Simulation summary

H_i-F_i in monoclinic zirconia (charge -1, spin 1/2, about C1 symmetry, nucleus: Zr with 7 O at 2.06 to 2.23 Å, 3.42 Å from the atom with the most spin) was studied in HSE06 hybrid DFT (remark: not checked against measurements; this charge is never the stable one), where its ⁹¹Zr quadrupole coupling constant C_Q equals -25.7 MHz and its asymmetry parameter η equals 0.56.

Within HSE06 hybrid DFT, H_i-V_O in HfZrO4 (HZO) in Pc (polar orthorhombic phase, Hf and Zr in alternate (001) planes, charge -2, spin 1/2, on the O site with 1 Hf and 2 Zr at a mean 2.11 Å, about C1 symmetry, nucleus: Zr with 1 H at 1.99 Å and 6 O at 2.12 to 2.48 Å, with the most spin) (remark: not checked against measurements) is found to have a ⁹¹Zr quadrupole coupling constant C_Q of 21.7 MHz and an asymmetry parameter η of 0.66.

Within DD-PBE0 on HSE06 geometries, a vacancy of O in ZrSiO4 in I41/amd (charge -1, spin 1/2, about Cs symmetry, nucleus: Zr with 7 O at 2.11 to 2.29 Å, 3.56 Å from the atom with the most spin) (remark: not checked against measurements) is found to have a ⁹¹Zr quadrupole coupling constant C_Q of -35.9 MHz.